Formula & Space group & System & Theory & Remark & Result \\
\hline
LaZnNiGe2 & I-4m2 & - & PBEsol & - & elastic constant C33 167.9 GPa; elastic constant C44 39.57 GPa; Poisson's ratio (Hill average) 0.301; longitudinal speed of sound in a polycrystal 4.720 km/s; transverse speed of sound in a polycrystal 2.518 km/s; elastic Debye temperature 321.4 K \\
monoclinic Ge$_{3}$O$_{8}$Zr & P2, monoclinic & - & r2SCAN & doubtful & hole mass (harmonic mean over directions) 2.346 m_e \\
monoclinic NbRu$_{6}$Ta$_{5}$ & C2/m, monoclinic & - & r2SCAN & - & density of states within about 0.4 eV of the Fermi level 0.635 states/eV per atom \\
TiMoS2Se2 & P3m1 & Br substituting for S (next to 3 Ti), 1 in 8 & rVV10 & - & substitution energy -0.17 eV \\
CoGa2Al6 & Immm & (001) surface, 12.4 Å film & r2SCAN & - & mean distance to the nearest neighbour 2.428 Å; distance between the film's outermost nuclei 10.73 Å; shortest distance between two atoms 2.338 Å \\
CaAu2Al & Pnma & - & PBEsol & - & bulk modulus 81 GPa \\
monoclinic FeO$_{6}$Sr$_{2}$Ta & P2$_{1}$/c, monoclinic & (010) surface plane, 11.2 Å film & TASK & not the ground state & largest spin moment on one atom 4.218 μB \\
tetragonal AgPd$_{2}$Te$_{4}$ & I4$_{1}$/amd, tetragonal & Se on the Te site (Se$_\text{Te}$), 1 in 16 & HSE06 & - & density of states within about 0.4 eV of the Fermi level 0.446 states/eV per atom \\
Pd7AlGe2 & I4/mmm & (100) surface, 8.0 Å film & r2SCAN & - & density of states within about 0.2 eV of the Fermi level 0.357 states/eV per atom \\
rhombohedral InPd$_{4}$Sc$_{2}$Y & R$\bar{3}$m, rhombohedral & La on the Y site (La$_\text{Y}$), 1 in 4 & r2SCAN & - & substitution energy 0.68 eV \\
trigonal AlSi$_{2}$Y & P$\bar{3}$m1, trigonal & (10$\bar{1}$1) surface plane, 16.9 Å film & MS1 & - & density of states within about 0.2 eV of the Fermi level 0.300 states/eV per atom \\
orthorhombic IrLaZn & Pnma, orthorhombic & - & PET-OMAD-S (machine-learned potential) & without LO-TO splitting & top optical phonon 173 cm-1 \\
trigonal Al$_{2}$BaGe$_{2}$La & P$\bar{3}$m1, trigonal & neutral Al antisite on the Ge site (Al$_\text{Ge}$), 54-atom cell & PBEsol & doubtful: the cells may differ in a second way, such as a distortion that only some of them made, so their differences needn't come from the stated change & density of states within about 0.4 eV of the Fermi level 0.460 states/eV per atom \\
TaCo2Al & Fm-3m & Si substituting for Al, 1 in 8 & optB86b-vdW & - & density of states within about 0.4 eV of the Fermi level 0.628 states/eV per atom; spin polarisation near the Fermi level -17.77 %; net spin moment of the cell 15.12 μB; largest spin moment on one atom 0.935 μB \\
BaZnCr2O8 & R-3 & neutral Cr vacancy, 36-atom cell & HSE06 & - & theoretical widest gap near the Fermi level 3.034 eV; theoretical gap between filled and empty levels 3.034 eV; net spin moment of the cell 6 μB; largest spin moment on one atom 1.530 μB \\
tetragonal Pd$_{3}$Pt & I4/mmm, tetragonal & - & PET-OMAD-S (machine-learned potential) & - & volume 14.6 Å³/atom \\
cubic CrRh$_{3}$ & Pm$\bar{3}$m, cubic & - & PBEsol+SOC & - & net moment 0.29 μB/atom \\
Ba2Ga3Si & P-6m2 & Sb substituting for Si, 1 in 4 & PET-OMat-S (machine-learned potential) & - & substitution energy -0.66 eV \\
monoclinic CCrN$_{4}$Ti$_{4}$ & C2/m, monoclinic & neutral Ti vacancy (V$_\text{Ti}$) (next to 1 C and 5 N), 30-atom cell & r2SCAN & not the ground state & spin polarisation near the Fermi level -10.18 %; net spin moment of the cell 6.074 μB; largest spin moment on one atom 2.313 μB \\
TaNbVW & F-43m & (110) surface, 6.7 Å film & r2SCAN & - & work function 4.79 eV \\
orthorhombic Au$_{3}$Mg$_{2}$SnSr$_{3}$ & Amm2, orthorhombic & (110) surface plane, 8.2 Å film & vdW-DF2 & - & work function 2.52 eV \\
tetragonal BrH$_{4}$P & P4/nmm, tetragonal & - & HISS & - & theoretical band gap 5.85 eV \\
rhombohedral Co$_{2}$FeNi & R3m, rhombohedral & (11$\bar{2}$0) surface plane, 3.7 Å film & r2SCAN & - & surface energy 2.48 J/m2 \\
trigonal Te$_{2}$V & P$\bar{3}$m1, trigonal & Ti on the vanadium site (Ti$_\text{V}$), 1 in 9 & LDA & - & density of states within about 0.4 eV of the Fermi level 0.776 states/eV per atom; spin polarisation near the Fermi level 11.34 %; net spin moment of the cell 4.967 μB; largest spin moment on one atom 0.721 μB \\
triclinic Cr$_{2}$MnSe$_{4}$ & P$\bar{1}$, triclinic & neutral Cr antisite on the Mn site (Cr$_\text{Mn}$), 28-atom cell & PBEsol+DMFT & - & largest lasting moment of a d shell in the paramagnet 4.540 μB; largest instantaneous moment of a d shell 4.596 μB \\
CdZn2STe2 & C222 & neutral Cu interstitial, 24-atom cell & r2SCAN+D4 & - & theoretical widest gap near the Fermi level 0.316 eV; theoretical gap between filled and empty levels 0.000 eV \\
tetragonal AsCu$_{4}$Ge$_{3}$La$_{2}$ & P4mm, tetragonal & Si on the Ge site (Si$_\text{Ge}$) (site 1 of 3), 1 in 9 & r2SCAN & - & lattice constant a 4.215 Å; lattice constant c 10.15 Å; mean distance from the doped site to its 5 nearest neighbours 2.395 Å; change in volume per atom -0.497 % \\
monoclinic O$_{5}$SrTiV & C2/c, monoclinic & neutral Ti antisite on the vanadium site (Ti$_\text{V}$), 32-atom cell & PBEsol+DMFT & - & largest lasting moment of a d shell in the paramagnet 0.930 μB; largest instantaneous moment of a d shell 1.574 μB \\
tetragonal FeIr$_{2}$Rh & I4/mmm, tetragonal & (100) surface plane, 7.6 Å film & LDA & doubtful: it includes the strain energy of another functional's geometry & surface energy 3.49 J/m2 \\
tetragonal La$_{3}$O$_{2}$Sn & I4/mmm, tetragonal & P on the O site (P$_\text{O}$), 1 in 10 & HSE06 & - & density of states within about 0.4 eV of the Fermi level 0.275 states/eV per atom \\
AlCa$_{3}$Mg$_{2}$ & - & (110) slab, about 11 Å thick, with La for the outermost Ca & PBEsol & - & density of states within about 0.2 eV of the Fermi level 0.956 states/eV per atom \\
trigonal Al$_{3}$NbRu$_{6}$Ti$_{2}$ & P$\bar{3}$m1, trigonal & - & r2SCAN+SOC & - & theoretical band gap 0.00 eV \\